Task: estimate the r2SCAN result for Mg6Zn5In (space group #10).
Answer: width of hyperbolic range 0.00 eV and mean interband ε2 from 800 to 2500 nm 52

Task: estimate the r2SCAN result for CaZnGe2N4 (space group #82).
Answer: electrons per atom (filled shells, Zn 3d) 10, band centre from the valence band top (filled shells, Zn 3d) -5.57 eV, electrons per atom (filled shells, Ge 4s) 1.0, band centre from the valence band top (filled shells, Ge 4s) -10.38 eV, electrons per atom (filled shells, Ge 4p) 1.2 and band centre from the valence band top (filled shells, Ge 4p) -3.94 eV

Task: estimate the r2SCAN+U result for Fr2AgCoF6 (space group #71).
Answer: quadrupole coupling size (Co) 222 MHz and highest NQR line (Co) 47.5 MHz

Task: estimate the r2SCAN result for BaPd2In5 (space group #71).
Answer: quadrupole coupling size (Pd) 12.1 MHz and highest NQR line (Pd) 3.62 MHz